compound & case & method & result \\
\hline
h-BN-like ZnS with 25% Mg substitution on the cation sublattice, layers constrained to be planar & stress-free, Zn$_{36}$Mg$_{12}$S$_{48}$ SQS supercell, one configuration & r²SCAN+rVV10 & mean Bader charge of Zn 1.01 e; mean Bader charge of Mg 1.69 e; mean Bader charge of S -1.18 e \\
wurtzite ZnO alloyed with Cd at 8.33% of the cation sites & (0001) film, -2% epitaxial strain, one Zn$_{44}$Cd$_4$O$_{48}$ SQS supercell & r²SCAN+rVV10 & mean Bader charge of Zn 1.29 e; mean Bader charge of Cd 1.21 e; mean Bader charge of O -1.28 e \\
h-BN-like ZnO with 8.33% Ca substitution on the cation sublattice, layers constrained to be planar & pinned to the wurtzite polymorph's (0001) surface mesh, biaxial in-plane strain of -1%, cation disorder from a single Zn$_{44}$Ca$_4$O$_{48}$ SQS & r²SCAN+rVV10 & mean Bader charge of Zn 1.29 e; mean Bader charge of Ca 1.52 e; mean Bader charge of O -1.31 e \\